DFT results

When cadmium incorporated on the gold sublattice in ZrAuGe2 in C2/m (1 in 8) is calculated with r2SCAN, the DOS within ~0.4 eV of EF is 0.402 states/eV per atom.

We ran PBEsol on a neutral missing calcium atom in Ca2Zn3Ga4Al in P-4m2 (40-atom cell) and found that its DOS within ~0.4 eV of EF is 0.301 states/eV per atom.

When Co2Sb2TeS in P2_1 is calculated with r2SCAN (remark: doubtful: the average over energy may be far from the value at the Fermi level itself, and can even change the other way), the DOS within ~0.4 eV of EF is 0.252 states/eV per atom.

When a neutral missing magnesium atom in MgVCo2 in P4/mmm (32-atom cell) is calculated with PBEsol, the DOS within ~0.4 eV of EF is 0.911 states/eV per atom, the spin polarization near the Fermi level is 11.71 %, the total spin moment ms of the cell is 5.43 μB and the maximum site-projected spin moment is 0.464 μB.